Task: estimate the r2SCAN meta-GGA result for Fe2NiSi3 (space group Cmmm).
Answer: formation energy from the elements -0.24 eV/atom

Q: What does r2SCAN meta-GGA give for cubic Ag3CdO4(211) (space group Pm-3n)?
A: The surface formation energy is 0.55 J m⁻².

Task: estimate the r2SCAN+rVV10 result for triclinic K12Cd5BeTe11 (space group P1).
Answer: calculated E_gap 1.95 eV

Task: estimate the r2SCAN meta-GGA result for Cm3TaO7 (space group Pnma).
Answer: theoretical density 10.91 g cm⁻³, energy relative to competing phases -29 meV/atom and E_coh 7.05 eV/atom

Task: estimate the r2SCAN meta-GGA result for the (131) surface of Hf3Ti3C5O (space group Cm) (remark: on the second side of (131), nearest to C and Hf).
Answer: r2SCAN dissociative adsorption energy of CH4 (adjacent fragments) 0.37 eV

Task: estimate the phonons at Γ and the response to a field (r2SCAN+rVV10) result for Hg2Cd5Zn2Te3Se6 (space group P1) (temperature: 300, carriers: electrons, doping: 19).
Answer: static dielectric constant ε_s (AMSET input) 12.4 and effective polar optical phonon energy 18 meV

Task: estimate the the study of a defect (r2SCAN, against HSE06's band edges, with one trapped carrier's self-interaction removed) result for H_i in tetragonal BaSr2BiBr3 (space group P4/mmm).
Answer: ΔH_f of the defect at E_F = E_VBM + E_g/2 in its most favorable growth limit 1.02 eV

Q: What does r2SCAN+rVV10 give for cubic In3GaO6 (space group Ia-3)?
A: The V/N is 12.2 Å³/atom.

Q: What does r2SCAN meta-GGA give for CuGa4As3S2 (space group I-4m2)?
A: The formation energy from the elements is -0.53 eV/atom.

Q: What does r2SCAN+rVV10 give for cubic Cs4Ge11Si12 (space group Pm-3n)?
A: The V/N is 22.5 Å³/atom.

Q: What does r2SCAN meta-GGA give for tetragonal MnFe3Pd4 (space group P4mm)?
A: The elastic shear modulus is 59 GPa and the tensile modulus is 158 GPa.

Q: What does r2SCAN+rVV10 give for Be7P3ON9 (space group Pmm2)?
A: The bulk modulus B_0 is 236 GPa.

Task: estimate the r2SCAN meta-GGA result for trigonal NaGaS2 (space group P3m1).
Answer: net spin moment 0.00 Bohr magnetons per atom

Q: What does r2SCAN+U give for rhombohedral MgNiScTaO6 (space group R3)?
A: The bulk modulus B_0 is 180 GPa.

Task: estimate the r2SCAN+U+rVV10 result for triclinic Cu9O8(O2) (space group P-1).
Answer: theoretical density 6.48 g cm⁻³

Task: estimate the r2SCAN meta-GGA result for orthorhombic RbPd3GeSi (space group Ima2).
Answer: calculated E_gap 0.00 eV